Calculated properties

* Pd3Fe2Ge4O14 in P321: PBE+U energy of formation -1.35 eV per atom
* CsInCl3 in P63/mmc: r²SCAN (remark: doubtful: it includes the strain energy of another functional's geometry) energy of formation -1.54 eV per atom